MgLaZn2In in I-4m2, neutral Mg-on-Zn antisite defect, 25-atom cell
functional: r2SCAN+SOC
mean density of states in a window of roughly ±0.4 eV centred on E_F: 0.509 states/eV per atom

BaSrScTiO6 in F-43m
functional: LDA
remark: doubtful: it includes the strain energy of another functional's geometry
mixing enthalpy with respect to Fm-3m Ba2ScTiO6 and Fm-3m Sr2ScTiO6: 5.165 meV/atom

BaPtTe in P63/mmc, neutral Pt vacancy defect, 24-atom cell
functional: r2SCAN
theoretical occupied-unoccupied gap: 0.000 eV

BaSr3Si6 in Amm2
functional: PET-OMat-S (machine-learned potential)
highest Γ-point phonon frequency of the simulation cell: 433.1 cm-1